When CoFe3V2(PO4)6 in #1 is calculated with r2SCAN+U, the bulk over shear modulus is 3.81, the longitudinal sound speed is 7.76 km/s, the transverse sound speed is 3.42 km/s, the mean sound speed is 3.86 km/s, the Debye temperature is 505 K and the minimum lattice thermal conductivity is 1.6 W/(m K).
We ran DFT-r2SCAN on MgInGaS4 in #82 and found that its bulk over shear modulus is 1.87, its longitudinal sound speed is 4.42 km/s, its transverse sound speed is 2.47 km/s, its mean sound speed is 2.75 km/s, its Debye temperature is 285 K and its minimum lattice thermal conductivity is 0.63 W/(m K).
When Y2Pd4AlGe3 in #115 is calculated with DFT-r2SCAN (remark: metallic, and in good metals electrons carry most of the heat), the bulk over shear modulus is 3.35, the longitudinal sound speed is 4.78 km/s, the transverse sound speed is 2.21 km/s, the mean sound speed is 2.49 km/s, the Debye temperature is 282 K and the minimum lattice thermal conductivity is 0.74 W/(m K).
When NaSr2CrF8 in P21/c is calculated with r2SCAN+U, the bulk over shear modulus is 2.02, the longitudinal sound speed is 4.75 km/s, the transverse sound speed is 2.59 km/s, the mean sound speed is 2.89 km/s, the Debye temperature is 359 K and the minimum lattice thermal conductivity is 0.96 W/(m K).